First-principles data

The reaction O-Hf(MeCp)2(OMe)* + H2O → O-Hf(MeCp)2(OH)* + MeOH (co-reactant's ligand exchange; following O-H* + Hf(MeCp)2Me(OMe) → O-Hf(MeCp)2(OMe)* + CH4; the grafted Hf is bonded to one O of the surface) on hydroxylated (101) surface of α-cristobalite SiO₂, 4.9 OH nm⁻², all single silanols (cell cross-section 1.63 nm² parallel to the surface) was studied in rev-vdW-DF2//r2SCAN+rVV10 (remark: r2SCAN+rVV10 missed its lab check on barriers; a higher saddle may lie on the way), where its ΔE‡ (from the adsorbed state) equals 1.34 eV, its energy of the transition state above the separated reactants equals 0.64 eV and its reverse barrier from the adsorbed products equals 0.69 eV.